Task: estimate the r²SCAN+rVV10 result for LiAlGeSe4 [I-4].
Answer: bulk elastic modulus 31 GPa

Task: estimate the r2SCAN result for ThSiC2 [P21/c] (no spin).
Answer: cell volume per atom 16.5 Å3/atom